Computed values

| Compound | Symmetry | Theory | Shear modulus [GPa] | Young's modulus [GPa] | measured |
|---|---|---|---|---|---|
| tetragonal MgVO₂ | I4₁/amd | r2SCAN+U | 118 | 290 | - |
| monoclinic Ti₂TcO₆ | P2₁/c | r2SCAN+U | 100 | 262 | - |
| cubic Ti₂MnCu | Fm3̄m | r2SCAN meta-GGA | 56 | 151 | - |
| orthorhombic MoCrSi | Pnma | r2SCAN meta-GGA | 97 | 249 | - |
| orthorhombic HfTi₃N | Pmn2₁ | r2SCAN meta-GGA | 62 | 163 | - |
| triclinic NiTe₇O₁₅ | P1 | r2SCAN+rVV10 | 21 | 52 | - |
| orthorhombic Cd₂Zn₅Fe₂S₁₀ | Pma2 | r2SCAN+rVV10 | 24 | 63 | - |
| orthorhombic MgCd₂FeSn₂O₈ | P222₁ | r2SCAN+U | 47 | 127 | - |
| cubic Mn₂Sc₂SiF₆ | Fd3̄m | r2SCAN+U | 28 | 76 | - |
| monoclinic Li₂Zn₆FeAlO₈(CO₃)₂ | Pc | r2SCAN+U | 35 | 96 | - |
| KCrSe2 | Fd-3m | r2SCAN+rVV10 | 36 | 88 | - |
| cubic ScCuSn | F4̄3m | r2SCAN meta-GGA | 62 | 152 | - |
| CaCd2Cl6 | P-31m | r2SCAN meta-GGA | 14 | 39 | - |
| LaCuO3 | Pm-3m | r2SCAN+U | 111 | 278 | - |
| monoclinic Zr₃Pd₄As₄ | Pm | r2SCAN meta-GGA | 56 | 148 | - |
| hexagonal Mn₂GaC | P6₃/mmc | r2SCAN meta-GGA | 94 | 237 | - |
| monoclinic Hg₃Cd₄Te₆I₂ | Cm | r2SCAN+rVV10 | 9.5 | 25.5 | - |
| orthorhombic YPtGe | Pnma | DFT-LDA | 62 | 164 | - |
| LuYMn4 | F-43m | r2SCAN meta-GGA | 50 | 116 | - |
| cubic HfNi₃ | Pm3̄m | r2SCAN meta-GGA | 93 | 241 | - |
| tetragonal Li₂Ba₄MgIrO₆F₆ | I4/mmm | r2SCAN+rVV10 | 65 | 160 | - |
| tetragonal Li₄AgNiO₃ | P4/mmm | r2SCAN meta-GGA | 31 | 83 | - |
| gray As | R3̄m | r2SCAN+rVV10 | 28 | 70 | Young's modulus = 75.8 GPa |
| monoclinic VCoB₈ | P2₁/c | r2SCAN meta-GGA | 205 | 486 | - |